Within transition-state theory on HSE06-D3(BJ)//r2SCAN+rVV10, the reaction O-H* + Ru(EtCp)2 → O-Ru(EtCp)* + EtCpH (Ru(EtCp)2 = bis(ethylcyclopentadienyl)ruthenium) at a full inhibitor layer of 2,2,6,6-tetramethyl-3,5-heptanedione (enol) (bound by Hthd + OH* → C11H19O2* + H2O; 1.4 per nm²), less one molecule per cell, on amorphous SiO2 with 4.1 OH/nm² (1.45 nm² periodic slab, gas held at 10 Pa) (remark: not checked against measurements; one patch of a glass that a learned potential made; the slab has a lower form; with estimated vibrations) is found to have a base-10 logarithm of the product desorption rate constant in s⁻¹ at 250 °C of 0.1.